DFT results

r²SCAN run on Cs₂BaP₂O₇ (No. 5) finished: magnetic moment = 0.00 μ_B/atom
rev-vdW-DF2 run on SnH4 (I41/a) finished: magnetic moment = 0.00 μ_B/atom
r²SCAN run on SrP₂ (No. 14) finished: magnetic moment = 0.00 μ_B/atom
PBE run on LiGaGe (No. 216) finished: magnetic moment = 0.00 μ_B/atom
r²SCAN run on K₂ZnP₂ (No. 36) finished: magnetic moment = 0.00 μ_B/atom
PBE run on KSiF5 (P42nm) finished: magnetic moment = 0.00 μ_B/atom
r2SCAN+rVV10 run on SrSiO₃ (No. 57) finished: magnetic moment = 0.00 μ_B/atom
r²SCAN run on K₂Cd₂O₃ (No. 14) finished: magnetic moment = 0.00 μ_B/atom
r2SCAN+rVV10 run on TlTh₂Te₆ (No. 71) finished: magnetic moment = 0.00 μ_B/atom
PBE run on TcMnBe₂ (No. 129) finished: magnetic moment = 0.00 μ_B/atom
PBE run on SrSn₄ (No. 63) finished: magnetic moment = 0.00 μ_B/atom
r2SCAN+rVV10 run on RbCoGe2O6 (R3) finished: magnetic moment = 0.00 μ_B/atom